Computed values

## InGaZnO4 (P2/m), interstitial O, with its cations ordered, net spin 0 μB at charge +2 and 1 μB at charge +1
DD-r2SCAN results
remark: one vibration describes it poorly; the carrier changes its orbital on the way; from an extrapolated curve; such barriers missed their lab check, and real ones can be far lower
Marcus barrier for conduction-band electron capture by the +2 charge state: 0.01 eV
Marcus barrier for valence-band hole capture by the +1 charge state: 0.51 eV